compound  symmetry  theory  result
rhombohedral vanadium boride VB3  No. 166  PBEsol+DMFT  largest lasting moment of a d shell in the paramagnet 0.066 μB; largest instantaneous moment of a d shell 1.758 μB; mass enhancement of the quasiparticles 1.164
monoclinic Tl2RuCl2Br4  No. 12  PBEsol+DMFT  largest lasting moment of a d shell in the paramagnet 1.710 μB; largest instantaneous moment of a d shell 2.111 μB